Within rev-vdW-DF2, AlF3 adsorbed on Al-terminated RuAl(100) (remark: this method missed its lab check) is found to have an adsorption energy, with more negative values meaning stronger binding of -2.72 eV and a formation energy relative to Al(s), HF(g) and H2(g) of -6.44 eV.

An O atom (bonded to 1 Ga and 3 Zn at 1.87 to 2.16 Å) in amorphous In-Ga-Zn-O (In:Ga:Zn = 1:1:4) (defect-free, quenched sample 3) was studied in r2SCAN meta-GGA (remark: such values missed their lab check; a learned potential made the glass; the sign means little, as η is near 1), where its nuclear quadrupole coupling constant C_Q of ¹⁷O equals 2.46 MHz and its ηQ equals 1.

An O atom (bonded to 1 In and 2 Ga; to 2 In and 2 Ga without the defect; 2.70 Å from the defect) at interstitial H (charge -1; as H on metal; nearest metals In at 1.9 Å, In at 2.1 Å, Ga at 3.1 Å, Ga at 3.1 Å and Zn at 3.4 Å) in low-density a-InGaZnO4 (ρ = 5.24 g/cm³) was studied in r2SCAN meta-GGA (remark: not checked against measurements; a learned potential made the glass; usually not the lowest form at this charge; without the cell's charged background, about 0.2 eV higher per unit of positive charge; with the core hole its sign may differ), where its ΔEB(O 1s, initial state) with respect to the pristine-film O average equals -0.07 eV and its initial-state ΔBE(O 1s) vs. the same atom without the defect equals -0.47 eV.

Within LAK on r2SCAN geometries, an In atom (neighbours O at 2.04, 2.10, 2.13 and 2.25 Å; nearest metal In at 3.13 Å; 3.85 Å from the defect) at an O vacancy (charge +2; the missing O was bonded to 4 In; nearest metals In at 2.1 Å, In at 2.2 Å, In at 2.3 Å, In at 2.7 Å and In at 3.5 Å) in amorphous In2O3 (remark: such values missed their lab check, which had only other elements; a learned potential made the glass; the structure isn't a minimum in HSE06; includes a lasting rearrangement of the glass) is found to have a quadrupole coupling constant C_Q of ¹¹⁵In of -360 MHz and a ηQ of 0.77.

Within PBEsol + Landauer transport, the antiphase boundary on (0 1 1) with displacement vector 1/2[1 0 0] in fluorite NiSi2 (remark: the same calculation in r2SCAN missed its lab check on pure metals' clean boundaries) is found to have a RA product of 0.765 fΩ m², an average reflection probability R of 30.6 % and a Landauer conductance per unit area of 0.3993 ×10¹⁵ S/m².

gaseous GeH3(NH2) (name: aminogermane) was studied in ωB97X-D3(BJ), where its largest ∠H–Ge–N equals 114 degrees.

the EI fragmentation Mo(C6H6)(CO)3 + e⁻ → [CO]⁺ + Mo(C6H6)(CO)2 + 2e⁻ (gas phase) was studied in ωB97M-V//ωB97X-D3(BJ) (remark: not checked against measurements), where its thermochemical reaction threshold ΔE(0 K) equals 16.27 eV.

Within LAK with a full core hole on r2SCAN geometries, an O atom (neighbours Zn at 2.06 Å (which has 4 O), In at 2.09 Å (4 O), In at 2.12 Å (5 O); 2.04 Å from the defect) at an O vacancy (charge +2; the missing O was bonded to 4 In; nearest metals In at 1.8 Å, In at 2.2 Å, In at 2.2 Å, In at 2.8 Å and In at 3.6 Å) in amorphous In-Ga-Zn oxide (In:Ga:Zn = 5:1:6) (1 eV broadening, energy scale calibrated to ZnO's measured peak) (remark: such values missed their lab check; a learned potential made the glass; includes a lasting rearrangement of the glass) is found to have an E_onset (O K-edge, σ = 0.25 Mb) of 530.32 eV, a centre of gravity of the oxygen K-edge X-ray absorption spectrum over 528–548 eV of 538.09 eV, a X-ray absorption peak energy Ep (O K edge, 1st of 3 peaks) of 532.5 eV, a position of the 2nd of 3 oxygen K-edge absorption peaks of 538.1 eV and a position of the 3rd of 3 oxygen K-edge X-ray absorption peaks of 542.7 eV.

Within HSE06 hybrid DFT, interstitial Ru (Ru_i) in zinc-blende cadmium(II) sulfide (remark: a lower state may be missing; a further charge may be stable; a charge may not be stable; this method missed its lab check) is found to have a max. stable charge state q of 3 e.

an isolated neutral N–Zn atom pair (lowest electronic state found, spin-unrestricted) was studied in scalar-relativistic ωB97M-V (remark: unlike r2SCAN's), where its number of spin-up minus spin-down electrons with the atoms 1.6 Å apart equals 3.

Within HSE06 hybrid DFT, In on the Ba site (In_Ba) in rhombohedral barium titanium oxide is found to have a dNN(In–O) at q = +1 of 2.14 Å, an off-center distance of the In dopant, charge state +1 of 0.76 Å, a dNN(In–O) at q = 0 of 2.24 Å, an off-center distance of the In dopant, charge state 0 of 0.54 Å, a dNN(In–O) at q = -1 of 2.71 Å and an off-center distance of the In dopant, charge state -1 of 0.12 Å.

Within harmonic transition-state theory on RPBE//rev-vdW-DF2, the dissociation of BHN(C(CH3)(NCH3))(CH3)* into Me-amd* and BH* on Cu(111) (Me-amd: N,N'-dimethylacetamidinate) is found to have a log10 kf(200 °C) in s⁻¹ of -0.2, a log10 kf(300 °C) in s⁻¹ of 2.1, a log10 kf(400 °C) in s⁻¹ of 3.8 and a log10 of the reverse rate constant in s⁻¹ at 300 °C, per site at unit coverages of 9.1.

Within r2SCAN+rVV10, HCl adsorbed on aminated monoclinic HfO2(001), with 3.8 bridging NH2 and 3.8 bridging OH per nm² (coverage 0.95 per nm², intact) (remark: the surface is metastable, as it has a lower form; at best metastable, as a reacted form is lower in r2SCAN+rVV10) is found to have a shortest hydrogen bond donated by the adsorbate's Cl-H group, H···O distance of 1.73 Å and a largest Cl-H bond length change upon adsorption of 0.048 Å.

The reaction C7H5O* + H2 → benzaldehyde + H* at a full inhibitor layer of benzaldehyde (bound by benzaldehyde → C7H5O* + ½ H2; 2.0 per nm²) on bare tungsten(110) (1.48 nm² cell, gas at 10 Pa) was studied in transition-state theory on rev-vdW-DF2//r2SCAN+rVV10 (remark: r2SCAN+rVV10 missed its lab check on layers' densities and losses; a lower path may exist; with estimated vibrations), where its log k (base 10, k in s⁻¹) for the surface reaction from the adsorbed state at 250 °C equals 4.9.

Within rev-vdW-DF2, the reaction TaF2* + H* → TaF* + HF* on Si-terminated TaSi2(10-12) (remark: this method puts whole depositions too far uphill) is found to have a ΔrE for separately adsorbed species of 1.23 eV.

Within harmonic transition-state theory on r2SCAN+rVV10//rev-vdW-DF2, the reaction Si3H8* → SiH3SiH2SiH2* + H* on Mo/Si-terminated tetragonal MoSi2(110) (remark: the same calculation in rev-vdW-DF2 missed its lab check on barriers; an adsorbate has partly split; it probably has a faster way to split) is found to have a log10 kf(200 °C) in s⁻¹ of 2.7, a log10 kf(300 °C) in s⁻¹ of 4.6 and a log10 kf(400 °C) in s⁻¹ of 5.9.

cubic molybdenum [Im-3m] (in biaxial tension in (111), equal strains in the plane, free along its normal) was studied in r2SCAN meta-GGA (remark: past the first instability in r2SCAN), where its mean in-plane true stress σ∥ (biaxial ε = 6%) equals 21.8 GPa, its mean in-plane true stress σ∥ (biaxial ε = 8%) equals 27.3 GPa, its mean in-plane true stress σ∥ (biaxial ε = 10%) equals 31.8 GPa, its mean in-plane true stress σ∥ (biaxial ε = 12%) equals 35.3 GPa, its mean in-plane true stress σ∥ (biaxial ε = 14%) equals 37.8 GPa and its mean in-plane true stress σ∥ (biaxial ε = 16%) equals 39.2 GPa.

Within ωB97M-V/SMD//B3LYP-D4, the aqueous cleavage of the Sn-O bond of Sn(OH)3-OSn(OH)3 (a cluster model of SnO2) by HF (3 further explicit waters, etchant at 1 mol/L, a path on which the metal first binds the new group) (remark: this method missed its lab check; the metal has fewer neighbors than in many solids, so may react far more easily than its film; the metal may hold too few waters; ωB97M-V's barriers on metals are below measured ones; forms with a further bridge, which can be much lower, were left out) is found to have a Gibbs energy of activation at 25 °C taken as the largest increase from the reactants or any preceding minimum of 48.9 kJ mol⁻¹ and a log10 of the per-bond transition state theory rate in s⁻¹ at 25 °C in 1 M etchant of 4.2.

Within optB88-vdW//rev-vdW-DF2, atomic H adsorbed on Si-terminated C54-TiSi2(111) precovered with 7.3 Cl per nm² (1.36 nm² cell) (remark: the same calculation in rev-vdW-DF2 missed its lab check on clean surfaces; the surface itself rearranges; the layer has a lower arrangement that the search missed; may include a further rebuilding of the surface) is found to have a reaction energy of formation from gaseous H2 of -0.41 eV and a change in adsorption energy relative to the clean surface (positive = weaker binding) of -0.16 eV.

Within TASK on r2SCAN geometries, β-Ga2O3 (C2/m) containing Ge_Ga defects at 9.5×10²⁰ cm⁻³ (2.5% of all Ga sites) (periodic array of neutral dopants, site beside 4 O, at the undoped r2SCAN lattice, site symmetry m, no spin-orbit coupling) (remark: not checked against measurements; another form is close in energy, and other methods may prefer it) is found to have a doping-induced valence band edge shift (aligned at the host cores) of -0.031 eV, a band-unfolding weight of the VBM state of 97 %, an atom-projected weight of Ge at the valence band edge EV of 0.0 %, a host-core-aligned shift of the conduction band minimum (CBM) with doping of -0.138 eV, a spectral weight PKm(k) of the conduction band edge state of 98 % and a Ge character at the bottom of the conduction band of 2.9 %.

the interface between NaCl-type TiN(001) and fcc Rh(111) (listed from the bottom up, matched at 11:16 surface cells, strained by up to 1.2%, each crystal's close-packed rows turned from the last one's by 4°) was studied in r2SCAN + Landauer transport (remark: this method missed its lab check on sharp joins of pure metals; an idealized interface; it has moments that may be an artifact), where its RA product equals 1.68 fΩ m², its average electron reflection probability R from the lower TiN side equals 62.2 %, its electron reflection coefficient R (mean), top Rh side incidence equals 80.9 % and its Landauer conductance per unit area equals 0.4258 ×10¹⁵ S/m².

Within transition-state theory on RPBE//r2SCAN+rVV10, the reaction N-SiHCl2* + NH3 → N-SiHCl(NH2)* + HCl (co-reactant's ligand exchange; following N-H* + SiHCl3 → N-SiHCl2* + HCl; the grafted Si is bonded to one NH of the surface) on β-Si3N4(0001) terminated with 6.0 NH2 and 6.0 NH groups per nm² (1.50 nm² cell) (remark: r2SCAN+rVV10 missed its lab check on barriers; the products lie above the transition state) is found to have a log10 of the reaction rate per free site in s⁻¹ from the gas at 1 Torr and 100 °C of -2.7, a log10 of the reaction rate per free site in s⁻¹ from the gas at 1 Torr and 200 °C of -1.7, a log10 of the reaction rate per free site in s⁻¹ from the gas at 1 Torr and 300 °C of -1.0 and a log10 of the reaction rate per free site in s⁻¹ from the gas at 1 Torr and 400 °C of -0.5.

Within ωB97M-V//ωB97X-D3(BJ), RhF6 + SiH2Cl2 → RhClF5 + SiH2ClF (gas-phase ligand exchange) (remark: not checked against measurements) is found to have a ΔH of reaction at 298 K of -97.3 kJ mol⁻¹, a molar Gibbs energy change on reaction at 100 °C and a pressure of 1 bar of -109.5 kJ mol⁻¹, a molar Gibbs energy change on reaction at 200 °C and a pressure of 1 bar of -112.6 kJ mol⁻¹, a molar Gibbs energy change on reaction at 300 °C and a pressure of 1 bar of -115.6 kJ mol⁻¹ and a molar Gibbs energy change on reaction at 400 °C and a pressure of 1 bar of -118.6 kJ mol⁻¹.

Within harmonic transition-state theory on r2SCAN+rVV10//rev-vdW-DF2, loss of one H atom from adsorbed CNH2 to the surface, forming CNH* and H*, on Si-terminated NbSi2(10-12) (remark: the same calculation in rev-vdW-DF2 missed its lab check on barriers; the surface itself rearranges) is found to have a log10 kf(200 °C) in s⁻¹ of 3.9, a log10 kf(300 °C) in s⁻¹ of 5.6, a log10 kf(400 °C) in s⁻¹ of 6.8 and a log10 of the reverse rate constant in s⁻¹ at 300 °C, per site at unit coverages of 0.3.

the gas-phase dissociative electron attachment e⁻ + IrMeF → IrF + CH3⁻ was studied in r2SCAN-D4//ωB97X-D3(BJ) (remark: not checked against measurements; includes a large, rough spin-orbit shift; a ground state's spin is unsure), where its thermochemical reaction threshold ΔE(0 K) equals 2.91 eV.

Within r2SCAN meta-GGA, Co at the Σ7 (321)[-111] symmetric tilt grain boundary in fcc Rh (one solute atom per 0.81 nm²) (remark: only its sign was checked against measurements; the host has moments that may be an artifact) is found to have a ΔW_sep per solute atom (Rice-Wang), solute at the most stable site of either fracture surface, negative for embrittlement of -0.20 eV and a change in work of separation per unit area (solute at its most stable site on either fracture surface) of -0.04 J m⁻².

The reaction Ru(tmm)(CO)3 → Ru(tmm)(CO)2* + CO* (Ru(tmm)(CO)3 = tricarbonyl(trimethylenemethane)ruthenium) at a full inhibitor layer of N,N-dimethylaniline (bound by PhNMe2 → C8H10N* + ½ H2; 1.9 per nm²), less one molecule per cell, on bare ruthenium(0001) (1.57 nm² cell) was studied in r2SCAN+rVV10, where its reacting Ru-C distance at the transition state (shorter of two) equals 1.87 Å, its TS Ru···C distance, longer reacting contact equals 2.88 Å and its reacting Ru-Ru distance at the TS equals 2.80 Å.

Butylphosphonic acid adsorbed on TiN(111) ending in a complete oxygen layer at the would-be nitrogen sites, with every third O atom bonded to H (0.93 nm² cell) was studied in rev-vdW-DF2//r2SCAN+rVV10 (remark: not checked against measurements), where its E_ads of the molecule (negative = bound) equals -1.50 eV.

the gas-phase reaction [Cd(NEt2)2]2 → 2 Cd(NEt2)2 was studied in a collision-limit estimate on r2SCAN-D4//PBE0-D3(BJ) (remark: not checked against measurements), where its log10 of an upper bound on the high-pressure rate constant in s⁻¹ at 200 °C equals 7.2, its log10 of an upper bound on the high-pressure rate constant in s⁻¹ at 300 °C equals 9.6 and its log10 of an upper bound on the high-pressure rate constant in s⁻¹ at 400 °C equals 11.3.

Within transition-state theory on r2SCAN+rVV10, the reaction Si-O + NH3 → Si-NH2 + H-O of one molecule with one Si-O bond in organosilicate glass (SiCOH) with CH3/Si = 1/3 (Si30C10O55H30 model) (at one 1.63 Å bond picked for a low product, with the attacked Si bonded to 3 O and 1 C, and the leaving O to 2 Si at an angle of 151° to the bond) (remark: not checked against measurements; the glass is a bond-switching model; may be several orders of magnitude too high; no tunnelling or back reaction) is found to have a log10 of the rate constant in s⁻¹ from the pre-reaction complex at 25 °C of -10.9 and a log₁₀ of the pseudo-first-order rate constant per bond in s⁻¹, in equilibrium with gas at 1 bar and 25 °C of -14.8.

the reaction of the F⁻ anion with SiH(GeH3)F–GeH3 (model compound for SiGe) that cleaves the Si–Ge linkage in water (3 further explicit waters, etchant at 1 mol/L, associative path) was studied in PBE0-D3(BJ)/SMD//B3LYP-D4 (remark: this method missed its lab check; no saddle was found, so a constrained structure stands in for it), where its free energy of the Si–O bond-forming transition state TS3 relative to the isolated reactants at 25 °C equals 51.3 kJ mol⁻¹.

Within rev-vdW-DF2 with HSE06 band edges, Cu on the Ge site (Cu_Ge) in rhombohedral germanium monotelluride (with the pure elements as reservoirs) (remark: not checked against measurements) is found to have an energy of defect formation with the Fermi level at the gap centre of 0.21 eV and a favored charge state for the Fermi level at the gap center of -1 e.